{"compound": "tetragonal beryllium selenate", "space_group": "I-4", "method": "r2SCAN meta-GGA", "me* [m_0]": 0.75}
{"compound": "tetragonal Cd4SrO5", "space_group": "I4/m", "method": "HSE06 hybrid DFT", "me* [m_0]": 0.22}
{"compound": "Li2Ta3Nb3O16", "space_group": "C2", "method": "r2SCAN meta-GGA", "me* [m_0]": 1.64}
{"compound": "cubic Zn6ZrO8", "space_group": "Fm-3m", "method": "HSE06 hybrid DFT", "me* [m_0]": 0.25}
{"compound": "rhombohedral Ag2CaPbBr6", "space_group": "R3", "method": "r2SCAN meta-GGA", "me* [m_0]": 0.93}
{"compound": "orthorhombic NaK3Br4", "space_group": "Cmmm", "method": "MS1", "me* [m_0]": 0.40}
{"compound": "orthorhombic Cs2PdClBr3", "space_group": "Amm2", "method": "r2SCAN meta-GGA", "remark": "doubtful", "me* [m_0]": 1.22}
{"compound": "monoclinic GaSBr", "space_group": "C2/m", "method": "rVV10", "remark": "doubtful", "me* [m_0]": 0.53}
{"compound": "monoclinic SnSiO4", "space_group": "P2/c", "method": "rVV10", "me* [m_0]": 0.29}
{"compound": "monoclinic HfZrPtS6", "space_group": "Cm", "method": "r²SCAN+SOC", "me* [m_0]": 1.66}
{"compound": "CaMgTe2", "space_group": "R-3m", "method": "WC", "me* [m_0]": 0.32}
{"compound": "PbMgSeTe", "space_group": "R3m", "method": "DFT (PBEsol)", "me* [m_0]": 0.22}
{"compound": "rhombohedral scandium aluminate", "space_group": "R-3", "method": "r2SCAN meta-GGA", "me* [m_0]": 2.66}
{"compound": "Pb5GeTe6", "space_group": "C2/m", "method": "DFT (PBEsol)", "remark": "doubtful", "me* [m_0]": 0.12}
{"compound": "rhombohedral Ga4AlAsP4", "space_group": "R3m", "method": "rev-vdW-DF2", "me* [m_0]": 0.12}
{"compound": "SnHg2MgTe4", "space_group": "I-4", "method": "r2SCAN meta-GGA", "me* [m_0]": 0.33}